Simulation summary

Task: estimate the HSE06 result for a Si vacancy with added 4 H near the interface of nitrided SiO2 on 4H-SiC(11-20) (2.2 Å into the 4H-SiC from interface 1) (remark: one site in one model; a nearby site is lower; a lower state of another sort isn't counted; not checked against measurements).
Answer: binding energy (positive if bound) relative to 4 separate atoms of interstitial H 6.8 Å into the 4H-SiC (Fermi level at the CBM of 4H-SiC) 9.37 eV